BrIPb (R$\bar{3}$m), -2% biaxial strain in the (0001) plane | PET-OMAD-S+D3(BJ) (machine-learned potential) | elastic strain energy 1.900 meV/atom | average in-plane stress (tensile positive) -0.460 GPa
ThCr2Si2-type Co$_{2}$Si$_{2}$Sr, -0.5% biaxial strain in the (001) plane | MACE-MPA-0 (machine-learned potential) | elastic strain energy 0.305 meV/atom | average in-plane stress (tensile positive) -0.553 GPa
Cd$_{5}$SSe$_{5}$Zn (R3), +0.5% biaxial strain in the (0001) plane | r2SCAN meta-GGA | elastic strain energy 0.392 meV/atom | average in-plane stress (tensile positive) 0.457 GPa
ordered PbS$_{0.25}$Se$_{0.5}$Te$_{0.25}$ (P2/m), +1.6% biaxial strain in the (001) plane, other dimensions held | BEEF-vdW | elastic strain energy 4.577 meV/atom | average in-plane stress (tensile positive) 1.436 GPa
zinc aluminate spinel (Fd$\bar{3}$m), -0.5% biaxial strain in the (001) plane | rigid-ion Morse (force field) | elastic strain energy 0.337 meV/atom | average in-plane stress (tensile positive) -1.172 GPa
ordered In$_{0.75}$Ga$_{0.25}$As$_{0.25}$P$_{0.25}$Sb$_{0.5}$ (Cm), -1% biaxial strain in the (001) plane | DFT (PBEsol) | elastic strain energy 1.623 meV/atom | average in-plane stress (tensile positive) -0.904 GPa
potassium azide (KN$_{3}$) (R$\bar{3}$m), +4.5% shear strain between [1-100] and [11-20] | r2SCAN meta-GGA | elastic strain energy 0.656 meV/atom | τ 0.230 GPa
rhombohedral aluminum carbide (R$\bar{3}$m), +2% biaxial strain in the (10-10) plane, other dimensions held | PET-OMAD-S (machine-learned potential) | elastic strain energy 10.67 meV/atom | average in-plane stress (tensile positive) 7.130 GPa
Br$_{4}$Rb$_{2}$Se (I4/mmm), +1% biaxial strain in the (110) plane | DFT (PBEsol) | elastic strain energy 0.422 meV/atom | average in-plane stress (tensile positive) 0.178 GPa
YHOSe (P21/m), -4.5% biaxial strain in the (001) plane | OFR2 | elastic strain energy 30.43 meV/atom | average in-plane stress (tensile positive) -6.652 GPa
Mg3Sb2 (P-3m1), +1.5% uniaxial strain along [0001], other dimensions held | DFT-LDA | elastic strain energy 1.416 meV/atom | σ (uniaxial, tension positive) 1.171 GPa
ordered GaP$_{0.4}$As$_{0.4}$Sb$_{0.2}$ (R3m), -0.5% biaxial strain in the (10-10) plane | DFT (PBEsol) | elastic strain energy 0.407 meV/atom | average in-plane stress (tensile positive) -0.647 GPa
BaSe3 (P-421m), +2.4% uniaxial strain along [100] | DFT (PBEsol) | elastic strain energy 1.676 meV/atom | σ (uniaxial, tension positive) 0.822 GPa
In2AlP2As (P3m1), +0.5% biaxial strain in the (0001) plane | N12 | elastic strain energy 0.548 meV/atom | average in-plane stress (tensile positive) 0.765 GPa
CdH$_{2}$O$_{2}$ (Cm), +3% biaxial strain in the (001) plane, other dimensions held | r2SCAN meta-GGA | elastic strain energy 6.684 meV/atom | average in-plane stress (tensile positive) 3.241 GPa
S$_{5}$SeSr$_{6}$ (C2/m), +1.5% biaxial strain in the (001) plane | r2SCAN meta-GGA | elastic strain energy 3.628 meV/atom | average in-plane stress (tensile positive) 1.354 GPa